Computed values

MnPtNi4 (Cmmm), -0.75% uniaxial strain along [100] | PBEsol+DMFT | maximum long-time d-shell magnetic moment in the paramagnetic phase 3.684 Bohr magnetons | largest instantaneous d-shell magnetic moment 3.825 Bohr magnetons